First-principles data

* P2 adsorbed on the Ir (111) facet: optB88-vdW//rev-vdW-DF2 (remark: the same calculation in rev-vdW-DF2 missed its lab check) formation energy with PH<sub>3</sub>(g) and H<sub>2</sub>(g) as reference states -3.33 eV
* O_i defect in amorphous Ga-Zn oxide, cation ratio Ga:Zn = 1:5, at a site where it rests at charge 0 as a peroxide ion, with O bonded to Zn at 2.01 Å, Zn at 2.05 Å, Zn at 2.08 Å, and O bonded to Zn at 2.00 Å, Zn at 2.14 Å, Fermi level at the conduction band minimum, against ½O2: HSE (remark: a learned potential made the glass; not checked against measurements, and a related check on crystals missed; one site in one model; includes a lasting rearrangement of the glass) energy of formation for charge state -2 -1.56 eV
* Ru(CH3C(O)CHC(CH2)O)(acac)2 adsorbed on Ru(0001), acac: acetylacetonate: r2SCAN+rVV10//rev-vdW-DF2 (remark: the same calculation in rev-vdW-DF2 missed its lab check; close to its periodic image, so may depend on the cell's size) formation energy (reference phases: Ru(s), CH<sub>4</sub>(g), H<sub>2</sub>O(g), H<sub>2</sub>(g)) 13.51 eV
* CCHC adsorbed on the (110) facet of Al<sub>3</sub>Ti with Al as the terminating layer: rev-vdW-DF2 (remark: this method missed its lab check) formation energy with CH<sub>4</sub>(g) and H<sub>2</sub>(g) as reference states 4.02 eV
* SiCl(CH<sub>3</sub>)<sub>2</sub> adsorbed on the Ni (111) facet: rev-vdW-DF2 (remark: this method missed its lab check) energy of formation from CH<sub>4</sub>(g), SiH<sub>4</sub>(g), HCl(g) and H<sub>2</sub>(g) -1.73 eV
* F on O's site in amorphous In-Ga-Zn oxide (In:Ga:Zn = 1:1:2), at an O site originally bonded to Ga at 1.90 Å, Zn at 2.08 Å, In at 2.09 Å, Zn at 2.25 Å, Fermi level at the conduction band minimum, against ½F2 and ½O2: HSE (remark: a learned potential made the glass; not checked against measurements; one site in one model; includes a lasting rearrangement of the glass) energy of formation for charge state +1 -0.51 eV
* Mo(CH3NCH2)(N(CH3)2)3 adsorbed on Mo(110): r2SCAN+rVV10//rev-vdW-DF2 (remark: the same calculation in rev-vdW-DF2 missed its lab check) formation energy (reference phases: Mo(s), CH<sub>4</sub>(g), NH<sub>3</sub>(g), H<sub>2</sub>(g)) 5.35 eV
* N on O's site in amorphous In-Ga oxide (In:Ga = 3:1), at an O site originally bonded to Ga at 1.91 Å, In at 2.20 Å, In at 2.21 Å, In at 2.33 Å, Fermi level at the conduction band minimum, against ½N2 and ½O2: HSE06 (relaxed in HSE06) (remark: a learned potential made the glass; not checked against measurements, and a related check on crystals missed; one site in one model) energy of formation for charge state +1 5.03 eV, energy of formation for charge state 0 4.97 eV, energy of formation for charge state -1 3.65 eV
* atomic O adsorbed on Al-terminated RuAl(100) precovered with 20.5 O per nm², 1.07 nm² cell: rev-vdW-DF2 (remark: this method missed its lab check on clean surfaces; the surface itself rearranges; an adsorbed state may be short-lived; the layer has a lower arrangement that the search missed; may include a further rebuilding of the surface) formation energy with H<sub>2</sub>O(g) and H<sub>2</sub>(g) as reference states -1.31 eV, shift in adsorption energy vs. the clean surface (positive if weaker) -0.20 eV
* CH<sub>2</sub>OH adsorbed on the Rh (111) facet: r2SCAN+rVV10//rev-vdW-DF2 (remark: the same calculation in rev-vdW-DF2 missed its lab check; the slab's lower magnetic state isn't used) formation energy taking CH<sub>4</sub>(g), H<sub>2</sub>O(g) and H<sub>2</sub>(g) as reference states 0.87 eV
* Co/Si-terminated CoSi(100) with adsorbed SiI: optB88-vdW//rev-vdW-DF2 (remark: the same calculation in rev-vdW-DF2 missed its lab check; some starts fell apart, so it may be short-lived) formation energy taking SiH<sub>4</sub>(g), HI(g) and H<sub>2</sub>(g) as reference states -1.92 eV
* Al/Sc-terminated Al<sub>3</sub>Sc(111) with adsorbed CH<sub>3</sub>CNCH<sub>3</sub>: rev-vdW-DF2 (remark: this method missed its lab check) formation energy taking CH<sub>4</sub>(g), NH<sub>3</sub>(g) and H<sub>2</sub>(g) as reference states 2.07 eV
* O vacancy near the interface of SiO2 on Si(001) under 1.5% biaxial tension, depth 2.7 Å in a-SiO<sub>2</sub> from interface 1, site with 2 Si bonds, Fermi level at the Si valence-band maximum, referenced to O<sub>2</sub> molecules: r²SCAN (remark: one site in one model; not converged with the cell's size; not checked against measurements) formation energy for a defect charge of +2 9.26 eV
* CoCp adsorbed on Co(0001): RPBE//rev-vdW-DF2 (remark: the same calculation in rev-vdW-DF2 missed its lab check) formation energy referenced to solid Co and gas-phase CH<sub>4</sub> and H<sub>2</sub> 6.48 eV
* V_O-2H complex in a-InZnO with In:Zn = 1:2, site-averaged, Fermi level at the conduction band minimum (n-type limit), ½O<sub>2</sub> and ½H<sub>2</sub> references: HISS (remark: a learned potential made the glass; not checked against measurements) energy of formation for charge state +2 2.78 eV, energy of formation for charge state 0 3.60 eV
* Al(acac)(CH3) adsorbed on Pt(111), acac: acetylacetonate: RPBE//rev-vdW-DF2 (remark: the same calculation in rev-vdW-DF2 missed its lab check) formation energy (reference phases: Al(s), CH<sub>4</sub>(g), H<sub>2</sub>O(g), H<sub>2</sub>(g)) 4.15 eV
* CH<sub>2</sub>C(CH)NC(CH<sub>3</sub>)NC(CH<sub>2</sub>)CH<sub>2</sub> adsorbed on Ni-terminated δ-Ni<sub>2</sub>Si(100) (axes b < a < c): RPBE//rev-vdW-DF2 (remark: the same calculation in rev-vdW-DF2 missed its lab check) formation energy taking CH<sub>4</sub>(g), NH<sub>3</sub>(g) and H<sub>2</sub>(g) as reference states 11.78 eV
* amorphous InGaZnO<sub>4</sub> (quenching rate = 3 K/ps) with one O atom replaced by N, where the host O had bonds of 1.97 Å to Zn and 2.10, 2.27 and 2.45 Å to In, Fermi level at the bottom of the conduction band, with respect to 1/2 N<sub>2</sub> and 1/2 O<sub>2</sub>: DD-PBE0 (remark: a learned potential made the glass; not checked against measurements, and a related check on crystals missed; a single hole may be bound too weakly; one site in one model) energy of formation for charge state 0 4.62 eV
* +2 charged peroxide defect (self-trapped holes) in amorphous indium gallium zinc oxide (In:Ga:Zn = 1:3:6), on atoms up to a few Å from an O site at the VB top, whose original bonds to Zn measured 1.87, 1.91 and 1.92 Å, Fermi level at the CB bottom, compared with the defect-free film: HISS (remark: a learned potential made the glass; not checked against measurements, and a related check on crystals missed; one site in one model) energy of formation for charge state +2 5.20 eV
* atomic P adsorbed on Al-terminated θ-CuAl2(001): optB88-vdW//rev-vdW-DF2 (remark: the same calculation in rev-vdW-DF2 missed its lab check) formation energy with PH<sub>3</sub>(g) and H<sub>2</sub>(g) as reference states -1.52 eV
* SiHF2 adsorbed on Ni/Si-terminated NiSi(010) (axes b < a < c): RPBE//rev-vdW-DF2 (remark: the same calculation in rev-vdW-DF2 missed its lab check) formation energy taking HF(g), SiH<sub>4</sub>(g) and H<sub>2</sub>(g) as reference states -2.56 eV
* N vacancy in the near-interface region of Si<sub>3</sub>N<sub>4</sub> on polar-face Al<sub>0.25</sub>Ga<sub>0.75</sub>N, 5.3 Å into amorphous Si<sub>3</sub>N<sub>4</sub> from interface 2 (N face, (000-1), of Al<sub>0.25</sub>Ga<sub>0.75</sub>N), site bonded to 3 Si, E<sub>F</sub> at the Al<sub>0.25</sub>Ga<sub>0.75</sub>N VBM, relative to N<sub>2</sub> molecules: HISS (remark: one site in one model; not checked against measurements) formation energy for a defect charge of -1 6.66 eV
* N on O's site in amorphous In-Ga-Zn oxide (In:Ga:Zn = 2:3:1), at an O site originally bonded to Ga at 1.85 Å, Ga at 2.02 Å, In at 2.09 Å, Fermi level at the conduction band minimum, against ½N2 and ½O2: r²SCAN (remark: a learned potential made the glass; not checked against measurements, and a related check on crystals missed; a single hole may be bound too weakly; one site in one model) energy of formation for charge state 0 4.53 eV
* CH<sub>3</sub>C(CH)CH<sub>3</sub> adsorbed on the (10-12) facet of TaSi<sub>2</sub> with Si as the terminating layer: rev-vdW-DF2 (remark: this method missed its lab check) formation energy with CH<sub>4</sub>(g) and H<sub>2</sub>(g) as reference states 2.56 eV
* N occupying the oxygen site in amorphous 3:1:2 In-Ga-Zn oxide, O site with d(O–Ga) = 1.88 Å, d(O–Zn) = 2.01 Å and d(O–In) = 2.10, 2.16 Å in the defect-free cell, ε<sub>F</sub> at CBM, μ = ½E(N<sub>2</sub>) and ½E(O<sub>2</sub>): r²SCAN (remark: a learned potential made the glass; not checked against measurements, and a related check on crystals missed; one site in one model; may include the glass's own relaxation) energy of formation for charge state +1 4.64 eV, energy of formation for charge state -1 3.86 eV
* atomic Si adsorbed on Si/Ti-terminated Ti5Si3(0001): r2SCAN+rVV10//rev-vdW-DF2 (remark: the same calculation in rev-vdW-DF2 missed its lab check; run without spin, with rev-vdW-DF2's change with spin added; the program warned about an electronic state) formation energy with SiH<sub>4</sub>(g) and H<sub>2</sub>(g) as reference states -0.38 eV
* N<sub>2</sub> molecule at an interstitial site in amorphous InGaZnO with an In:Ga:Zn ratio of 5:1:3, at a site next to a void, relaxing in charge state 0 to molecular N<sub>2</sub> with one N not bonded to any metal and the other bonded to Zn at 2.40 Å, Fermi level at the CBM, relative to N<sub>2</sub> gas: r²SCAN (remark: a learned potential made the glass; not checked against measurements; without dispersion; one site in one model) energy of formation for charge state 0 1.44 eV
* adsorbed N(CH<sub>3</sub>)<sub>2</sub> on tetragonal MoSi<sub>2</sub>(112) (Si termination, Si precoverage 14.5 nm⁻²), A = 1.65 nm²: RPBE//rev-vdW-DF2 (remark: the same calculation in rev-vdW-DF2 missed its lab check on clean surfaces; the surface itself rearranges; the search may have missed a lower arrangement of the layer) formation energy taking CH<sub>4</sub>(g), NH<sub>3</sub>(g) and H<sub>2</sub>(g) as reference states 1.64 eV
* Ni(CH3N(CH3)CH2C(CH3)O)(dmap) adsorbed on Al/Ni-terminated NiAl(110), dmap: 1-dimethylamino-2-propoxide: RPBE//rev-vdW-DF2 (remark: the same calculation in rev-vdW-DF2 missed its lab check) E<sub>f</sub> [Ni(s)/CH<sub>4</sub>(g)/H<sub>2</sub>O(g)/NH<sub>3</sub>(g)/H<sub>2</sub>(g) references] 12.62 eV
* Al(CH<sub>3</sub>)<sub>3</sub>Cl adsorbed on the W (110) facet: optB88-vdW//rev-vdW-DF2 (remark: the same calculation in rev-vdW-DF2 missed its lab check; a bond is so stretched that an adsorbate may be little more than its pieces; some starts fell apart, so it may be short-lived) formation energy (reference phases: Al(s), CH<sub>4</sub>(g), HCl(g), H<sub>2</sub>(g)) -1.98 eV
* H_i near the a-Al<sub>2</sub>O<sub>3</sub>/a-InGa<sub>3</sub>Zn<sub>2</sub>O<sub>8</sub> interface, d = 0.6 Å from interface 1 into a-InGa<sub>3</sub>Zn<sub>2</sub>O<sub>8</sub>, bonding: 1 O (q = +1), 1 Ga + 1 Zn (q = -1), E<sub>F</sub> = VBM of a-InGa<sub>3</sub>Zn<sub>2</sub>O<sub>8</sub>, reference: molecular H<sub>2</sub>: HISS (remark: one site in one model; the H stays a proton, with its electrons on the stack's own atoms; not converged with the cell's size; not checked against measurements) formation energy for a defect charge of 0 1.57 eV
* SiOC(CH<sub>3</sub>)(CHC(CH<sub>3</sub>)(O)) adsorbed on the Si termination of PtSi(011) (unit cell with b < a < c): optB88-vdW//rev-vdW-DF2 (remark: the same calculation in rev-vdW-DF2 missed its lab check) energy of formation from CH<sub>4</sub>(g), H<sub>2</sub>O(g), SiH<sub>4</sub>(g) and H<sub>2</sub>(g) 2.90 eV